[DFT (PBEsol)] (101)-oriented alpha-cristobalite SiO2 with 4.9 Q3 Si-OH surface sites per nm², band of the Si-O stretch of OH bonded to Hf and Si (one mode per cell) at the reacting site after the step O-HfCl(OH)2* + H2O → O-Hf(OH)3* + HCl (earlier: HfCl4 binds at O-H and loses Cl as HCl, then H2O replaces the grafted group's Cl with OH, releasing HCl (twice)), 1.6 nm² cell (remark: the product may have lower forms): average bond length for the stretching mode = 1.679 angstrom
[r2SCAN+rVV10] amorphous InGaZnO4 slab bearing 6.9 OH per square nanometer of surface, band of the O-H stretch of weakly hydrogen-bonded OH bonded to In and Zn (one mode per cell) at the reacting site after the step O-H* + O-SiH2(NHtBu)* → (O)2SiH2* + tBuNH2 (earlier: SiH2(NHtBu)2 binds at O-H and loses NHtBu as tBuNH2), 1.2 nm² cell (remark: one small patch, and a learned potential made the glass; the product may have lower forms): average bond length for the stretching mode = 0.967 angstrom, Cartesian spring constant between the bonded atoms along the internuclear axis = 47.9 eV/Å², hydrogen-bonding distance r(H···O) = 2.27 angstrom
[DFT (PBEsol)] a-Si3N4 surface (4.3 NH2 nm⁻², 4.3 NH nm⁻²), band of the symmetric Si-C stretch of CH3 bonded to Si (one mode per cell) at the reacting site after the step N-H* + SiMe3(NMe2) → N-SiMe3* + HNMe2, 1.2 nm² cell (remark: one small patch, and a learned potential made the glass; the product may have lower forms): average bond length for the stretching mode = 1.878 angstrom
[r2SCAN+rVV10] (2×1)-reconstructed Si(100) surface with each dimer atom capped by a single H, band of the symmetric B-H stretch of BH2 bonded to B (one mode per cell) at the reacting site after the step Si-H* + B2H6 → Si-B2H5* + H2, 1.2 nm² cell (remark: the product may have lower forms): average bond length for the stretching mode = 1.190 angstrom, Cartesian spring constant between the bonded atoms along the internuclear axis = 22.1 eV/Å²
[r2SCAN+rVV10] amine-functionalized monoclinic HfO2(001) (3.8 bridging NH2 per nm², 3.8 bridging OH per nm²), band of the O-H stretch of hydrogen-bonded OH bonded to two Hf (the lower in wavenumber of 2 such; one mode per cell) at the reacting site after the step N-H* + HfCl4 → N-HfCl3* + HCl, 1.1 nm² cell (remark: the product may have lower forms): average bond length for the stretching mode = 1.011 angstrom, Cartesian spring constant between the bonded atoms along the internuclear axis = 27.8 eV/Å², hydrogen-bonding distance r(H···O) = 1.58 angstrom
[DFT (PBEsol)] adsorbate-free Mo(110), band of the symmetric Mo-O stretch of O bonded to three Mo (one mode per cell) at the reacting site after the step OH* → O* + H* (earlier: OH is adsorbed alone), 1.1 nm² cell (remark: the product may have lower forms): average bond length for the stretching mode = 2.043 angstrom
[rev-vdW-DF2] adsorbate-free Ru(0001), band of the antisymmetric C-H stretch of CH3 bonded to C (4 modes per cell) at the reacting site after the step ZnEt2 → ZnEt* + Et*, 1.0 nm² cell (remark: the product may have lower forms): average bond length for the stretching mode = 1.103 angstrom